Computed values

## ordered Ga0.75Al0.25As (R3m)
DFT-r2SCAN results
lowest q = 0 optical phonon frequency ν_opt (minus sign if imaginary): 52.92 cm^-1
average lattice thermal conductivity at 300 K: 34.92 W m⁻¹ K⁻¹
lattice thermal conductivity perpendicular to the c axis at 300 K: 38.58 W m⁻¹ K⁻¹
average κL at 300 K (isotopically pure): 35.58 W m⁻¹ K⁻¹

## ScAgNiSn (F-43m)
DFT-PBEsol results
ρ(300 K): 39 μΩ·cm

## Al2 Ti1 V1 (I4/mmm)
PET-MAD-S 1.6 (machine-learned potential) results
remark: without LO-TO splitting
highest Γ-point phonon frequency: 338 cm^-1

## K1 Li2 Na1 Se2 (P4mm)
DFT (LDA) results
remark: doubtful
harmonic mean of the directional hole effective masses: 0.659 m_0